Simulation summary

Compound; Symmetry; System; observed; Theory; Remark; Surface energy [J m-2]
Mg2HfGa5(100) surface; I4/mmm; 8.0 Å thick; -; HSE; doubtful: it includes the strain energy of another functional's geometry; 0.95
CaAg2ZnF8; C2/m; (010) surface, 10.3 Å film; -; DFT-LDA; doubtful: it includes the strain energy of another functional's geometry; 0.55
Sc2C(10-10) surface; P-3m1; 8.5 Å thick; -; GGA-PBEsol; doubtful: the cells may differ in a second way, such as a distortion that only some of them made, so their differences needn't come from the stated change; 1.65
Se(010) surface; Cmcm; 7.8 Å thick; Se (P3121): mean surface energy = 0.291 J/m² (sessile drop); HSE; doubtful: it includes the strain energy of another functional's geometry; 0.18
LuPtSn(10-10) surface; P-62m; 6.4 Å thick; -; GGA-PBEsol; -; 1.49
CaMg5As4(11-20) surface; P-3m1; 6.4 Å thick; -; HISS; doubtful: it includes the strain energy of another functional's geometry; 0.91
PbSnPo2(11-20) surface; R-3m; 6.9 Å thick; -; PET-MAD-S 1.6 (machine-learned potential); -; 0.42
Y4HfN5(110) surface; I4/m; 16.0 Å thick; -; HSE; doubtful: it includes the strain energy of another functional's geometry; 1.81
AgCuS(100) surface; Pnma; 4.0 Å thick; -; r²SCAN; -; 0.68
Ni8Sb(101) surface; I4/mmm; 12.9 Å thick; -; HSE; doubtful: it includes the strain energy of another functional's geometry; 1.24
Ag2SnSe3; Cmc21; (010) surface, 3.7 Å film; -; PET-OMat-S (machine-learned potential); -; 0.19
PbSbO2I(110) surface; P21/m; 11.0 Å thick; -; HSE; doubtful: it includes the strain energy of another functional's geometry; 0.25
Ti4In2C; I41/amd; (001) surface, 6.4 Å film; -; MS-B86bl; doubtful: it includes the strain energy of another functional's geometry; 1.15
Co4PdNi; P-6m2; (11-20) surface, 5.1 Å film; -; PET-OMat-S (machine-learned potential); -; 2.15
CdO(0001) surface; P63/mmc; 9.5 Å thick; CdO (Fm-3m): mean surface energy = 0.5 J/m² (rough surface enthalpy from heat of dissolution of powder, heat of solution calorimetry); DFT-LDA; -; 0.67
La6C2N(010) surface; C2/m; 7.3 Å thick; -; vdW-DF-C09; doubtful: it includes the strain energy of another functional's geometry; 1.15